Calculated properties

SevenNet-0 (machine-learned potential) gives a neutral native lithium interstitial in ordered Rb₀.₅Li₀.₅Cl (space group P4/nmm, no. 129) (32-atom cell, chemical potentials of the pure elements) a formation enthalpy of -0.8 eV.
hybrid DFT (HSE06) gives neutral antisite arsenic on the zirconium sublattice (14-fold site) in RhZr₆As₂ (space group P31m, no. 157) (27-atom cell, chemical potentials of the pure elements) (remark: doubtful: it includes the strain energy of another functional's geometry) a formation enthalpy of 0.2 eV.
DFT (r2SCAN) predicts that a neutral indium vacancy in In₂Hf₆N (space group Fm3̄m, no. 225) (36-atom cell, chemical potentials of the pure elements) has a formation enthalpy of 4.2 eV.
WC gives a neutral tungsten vacancy (site 1 of 2) in MoW₂Nb₂C₅ (space group P3m1, no. 156) (40-atom cell, chemical potentials of the pure elements) (remark: doubtful: it includes the strain energy of another functional's geometry) a formation enthalpy of 6.2 eV.
DFT (r2SCAN) gives a neutral Cu-on-Zr antisite (next to 3 C) in Zr4CuC2 (space group Cmcm) (28-atom cell, from the pure elements) a formation enthalpy of 2.9 eV.
DFT (PBEsol) gives neutral antisite selenium on the tellurium sublattice (site 2 of 2) in ordered CdSe₀.₂Te₀.₈ (space group I4̄m2, no. 119) (30-atom cell, chemical potentials of the pure elements) (remark: doubtful: it relaxed to a cell whose proportions differ from the given one's by over 8%) a formation enthalpy of -0.3 eV.
SevenNet-l3i5 (machine-learned potential) predicts that the neutral fluorine interstitial in gallia (space group P6₃/mmc, no. 194) (in the oxygen-rich limit, using a cell of 40 atoms) has a formation enthalpy of 1.1 eV.
hybrid DFT (HSE06) predicts that a neutral silver vacancy (site 2 of 4) in AlAg (space group I4mm, no. 107) (in the aluminum-rich limit, using a cell of 24 atoms) (remark: doubtful: it includes the strain energy of another functional's geometry) has a formation enthalpy of 0.6 eV.
MACE-MPA-0 (machine-learned potential) predicts that a neutral In interstitial in In2Ga4N5As (space group P3) (36-atom cell, from the pure elements) has a formation enthalpy of 5.3 eV.
DFT (PBEsol) gives a neutral niobium vacancy (site 2 of 2) in NbTi (space group I4/mmm, no. 139) (in the titanium-rich limit, using a cell of 32 atoms) a formation enthalpy of 2.2 eV.
r2SCAN+SOC gives a neutral indium vacancy in In₄Ba₉ (space group P1̄, no. 2) (in the indium-rich limit, using a cell of 26 atoms) (remark: doubtful: it includes the strain energy of another functional's geometry) a formation enthalpy of 1.4 eV.
SCAN gives a neutral Au-on-Cr antisite in AuInCr4S8 (space group F-43m) (28-atom cell, from the pure elements) (remark: doubtful: it includes the strain energy of another functional's geometry) a formation enthalpy of 3.7 eV.
DFT (r2SCAN) predicts that a neutral native cobalt interstitial in Co₉B₂Ge₄ (space group I4̄2m, no. 121) (30-atom cell, chemical potentials of the pure elements) has a formation enthalpy of 1.0 eV.
AM05 gives a neutral silver vacancy in Cu₂AgI₄ (space group I4̄, no. 82) (35-atom cell, chemical potentials of the pure elements) (remark: doubtful: it includes the strain energy of another functional's geometry) a formation enthalpy of 0.7 eV.
SevenNet-0 (machine-learned potential) gives a neutral gallium vacancy in SnGa₂Y₅ (space group Fmmm, no. 69) (32-atom cell, chemical potentials of the pure elements) a formation enthalpy of 1.8 eV.
r2SCAN+SOC predicts that a neutral Zr vacancy in Zr2RuGa3 (space group P63/mmc) (36-atom cell, from the pure elements) (remark: doubtful: it includes the strain energy of another functional's geometry) has a formation enthalpy of 2.1 eV.
r2SCAN+SOC predicts that the neutral nitrogen interstitial in Ba₂S (space group P4/nmm, no. 129) (in the barium-rich limit, using a cell of 24 atoms) has a formation enthalpy of -1.7 eV.
r2SCAN+D3(BJ)-ATM predicts that neutral antisite arsenic on the antimony sublattice (site 2 of 2) in Ga₇As₅Sb₂ (space group P1, no. 1) (28-atom cell, chemical potentials of the pure elements) has a formation enthalpy of -0.5 eV.
hybrid DFT (HSE06) gives a neutral S vacancy (site 1 of 5) in WMo2S5Te (space group P3m1) (36-atom cell, from the pure elements) (remark: doubtful: it includes the strain energy of another functional's geometry) a formation enthalpy of 3.1 eV.
DFT (r2SCAN) predicts that a neutral As interstitial in InGa5As5Sb (space group Pm) (24-atom cell, from the pure elements) has a formation enthalpy of 3.2 eV.
SOGGA gives a neutral hafnium vacancy (site 3 of 3) in Zr₂Hf₃CN₄ (space group R3m, no. 160) (30-atom cell, chemical potentials of the pure elements) (remark: doubtful: it includes the strain energy of another functional's geometry) a formation enthalpy of 3.8 eV.
SevenNet-0 (machine-learned potential) gives a neutral N vacancy (next to 3 Al and 1 In) in InAl4N5 (space group Imm2) (50-atom cell, from the pure elements) a formation enthalpy of 4.0 eV.
PET-OMAD-S (machine-learned potential) predicts that a neutral aluminum vacancy in AlPdMg₅ (space group P4/mmm, no. 123) (56-atom cell, chemical potentials of the pure elements) has a formation enthalpy of 0.9 eV.
DFT (r2SCAN) gives a neutral Se vacancy (6-fold site) in a sheet of In3Se4 (28-atom cell, In-rich) a formation enthalpy of 1.0 eV.